* (100) Al3Pt surface [Pnma], d_slab = 10.2 Å: mBEEF density of states within about 0.2 eV of the Fermi level 0.353 states/eV per atom
* Sc4Y [I4/mmm]: HISS density of states within about 0.2 eV of the Fermi level 1.463 states/eV per atom
* (10-10) AlTa surface [P6_3/mmc], d_slab = 12.6 Å: HSE density of states within about 0.2 eV of the Fermi level 0.368 states/eV per atom
* InPd2Zr, film with its surfaces parallel to the (110) planes, thickness ~9 Å, Cd replacing the outermost In atoms: GGA-PBEsol density of states within about 0.2 eV of the Fermi level 0.591 states/eV per atom
* C40 TiSi2 [P6222], (11-20) surface, 3.9 Å film: vdW-DF2 density of states within about 0.2 eV of the Fermi level 0.800 states/eV per atom
* (001) Ru2WTa3 surface [Imma], d_slab = 6.7 Å: HSE density of states within about 0.2 eV of the Fermi level 0.707 states/eV per atom
* (001) bct Sn surface [I4/mmm], d_slab = 21.9 Å: WC density of states within about 0.2 eV of the Fermi level 0.516 states/eV per atom
* (100) Ta2Zr3C5 surface [C2/m], d_slab = 18.7 Å: r2SCAN+SOC density of states within about 0.2 eV of the Fermi level 0.354 states/eV per atom
* (010) Ni5Ru surface [Pmmn], d_slab = 3.7 Å: GGA-PBEsol density of states within about 0.2 eV of the Fermi level 1.885 states/eV per atom, spin polarisation near the Fermi level -24.40 %, largest spin moment on one atom 0.512 μB
* (110) CuAg3 surface [P4/mmm], d_slab = 8.0 Å: optB86b-vdW (remark: doubtful) density of states within about 0.2 eV of the Fermi level 0.364 states/eV per atom
* MgZrAg, (110) film, about 12 Å thick (on the ordered crystal's own axes), with Zn for the outermost Ag: HSE density of states within about 0.2 eV of the Fermi level 0.468 states/eV per atom
* (100) AlMoSb surface [I4mm], d_slab = 6.9 Å: r²SCAN density of states within about 0.2 eV of the Fermi level 0.981 states/eV per atom